DFT results

Q: What does DFT (r2SCAN) give for Ti_i migration in NiSi2 in Fm-3m, #225 (remark: not checked against measurements; a lower path may be missing)?
A: The migration barrier (in all three dimensions) is 4.97 eV and the solution energy at the highest saddle (against bulk Ti) is 4.57 eV.

Q: What does transition-state theory on HSE06-D3(BJ)//r2SCAN+rVV10 with a ωB97M-V cluster correction give for the reaction O-Mg(C5H5)* + H2 → O-MgH* + CpH (co-reactant's ligand exchange; following O-H* + MgCp2 → O-Mg(C5H5)* + CpH; the grafted Mg is bonded to one O and one OH of the surface) on α-cristobalite SiO2(101) with 4.9 single silanols per nm² (1.63 nm² cell) (remark: r2SCAN+rVV10 missed its lab check on barriers)?
A: The log10 of the rate of crossing the barrier in s⁻¹ (from the gas at 1 Torr, per free site, 100 °C) is -13.4, the log10 of the rate of crossing the barrier in s⁻¹ (from the gas at 1 Torr, per free site, 200 °C) is -9.8, the log10 of the rate of crossing the barrier in s⁻¹ (from the gas at 1 Torr, per free site, 300 °C) is -7.5 and the log10 of the rate of crossing the barrier in s⁻¹ (from the gas at 1 Torr, per free site, 400 °C) is -5.8.

Q: What does harmonic transition-state theory on rev-vdW-DF2 give for acac release from adsorbed SiCl3OC(CH3)(CHC(CH3)(O)) to give adsorbed acac and adsorbed SiCl3 on Sc/Si-terminated ScSi(010) (axes c < a < b) (acac: acetylacetonate) (remark: this method missed its lab check on barriers; a lower, chelated state may have been missed; the path may rise further; it probably has a faster way to split; only an estimate, as no saddle converged)?
A: The log10 of the forward rate constant in s⁻¹ (200 °C) is 11.6, the log10 of the forward rate constant in s⁻¹ (300 °C) is 11.7 and the log10 of the forward rate constant in s⁻¹ (400 °C) is 11.8.

Task: estimate the HSE06-D3(BJ)//r2SCAN+rVV10 result for the reaction O-H* + TiCp(NMe2)3 → O-Ti(C5H5)(NMe2)2* + HNMe2 (first ligand exchange) on α-Al2O3(0001) bearing 15.3 bridging OH per nm² (hydroxylated) (computational cell spanning 1.37 nm^2) (remark: not checked against measurements; includes a rearrangement after desorption; other bonds change too).
Answer: desorption energy of the gaseous product -0.73 eV

Q: What does PBEsol (partly with r2SCAN force constants) + T-matrix and Boltzmann transport give for platinum replacing zinc (Pt_Zn) in wurtzite ZnO (neutral charge state, 2 unpaired e⁻, Pt relaxed off the lattice site, 1e20 cm⁻³, directional average) (remark: the same calculation in r2SCAN missed its lab check; leaves out scattering by the defect's spin or reorientation; sensitive to a small gap between the defect's levels)?
A: The lattice thermal conductivity at 200 K is 27.7 W/(m K), the lattice thermal conductivity at 400 K is 17.3 W/(m K) and the lattice thermal conductivity at 600 K is 12.3 W/(m K).

Q: What does DFT (r2SCAN) give for the gallium–sulfur complex (Ga_As–S_As) in zinc-blende GaAs (charge state -1, Cs symmetry)?
A: The mean distance from S to 3 Ga neighbours (for the defect's S, 64-site cell, one k-point) is 2.459 Å and the net spin moment is 0 μB.

Task: estimate the transition-state theory on RPBE//r2SCAN+rVV10 result for the etch step (*Ge)2(*GeH)Ge• + HCl(g) → (*Ge)2(*GeH)GeCl + H(g) (the dangling bond taking Cl from HCl) on (2×1) Ge(100) with one hydrogen atom chemisorbed on each atom of the surface dimers (lateral cell size: 1.28 nm²) (remark: r2SCAN+rVV10 missed its lab check on barriers; semilocal DFT tends to lower or remove radicals' barriers).
Answer: log10 of the rate of crossing the barrier in s⁻¹ (from the gas at 1 Torr, per free site, 25 °C) -13.9, log10 of the rate of crossing the barrier in s⁻¹ (from the gas at 1 Torr, per free site, 250 °C) -6.1 and log10 of the rate of crossing the barrier in s⁻¹ (from the gas at 1 Torr, per free site, 600 °C) -1.7

Q: What does optB88-vdW//rev-vdW-DF2 give for the dissociation of adsorbed SiH2Cl2 into adsorbed SiHCl2 and H on the Br-covered, Si-terminated TaSi2(10-12) surface (7.9 Br nm⁻²) (periodic surface cell of 1.53 square nanometres) (remark: the same calculation in rev-vdW-DF2 missed its lab check on clean surfaces' barriers; the layer has a lower arrangement that the search missed; the surface itself rearranges; the layer rearranges into a higher form than its reference, and a lower one may exist; may include a further rebuilding of the surface; the barrier may be far too high, as the top wasn't joined to the reactant; no saddle, as the path falls straight to the products)?
A: The energy of the proposed path's top relative to the gas-phase reactant is 1.36 eV.